## Cu(111) (clean surface), surface Cu atom (bonded to 9 Cu, and to I of the adsorbate; level with the adsorbate-free surface's top heavy atom; one of 11 alike) beside reacted GeI4 (split into GeI (on Cu) and 3 × I (on Cu)), coverage 1.14 × 10¹⁴ cm⁻²
r²SCAN+rVV10 results
remark: other products may be lower
length of the shortest copper–copper bond: 2.48 Å
largest bond length d(Cu–Cu): 2.55 Å
Cu(surface)-I(adsorbate) bond distance: 2.71 Å